Calculated properties

cubic Rh3V (space group #221), bismuth-for-rhodium substitution, 1 in 24 | HSE06 (remark: doubtful: the average over energy may be far from the value at the Fermi level itself, and can even change the other way) | density of states within about 0.4 eV of the Fermi level: 0.453 states/eV per atom
ZnCdMgTe3, (010)-cut slab, about 9 Å thick (on the ordered crystal's own axes) | PBEsol | computed smallest direct gap: 1.919 eV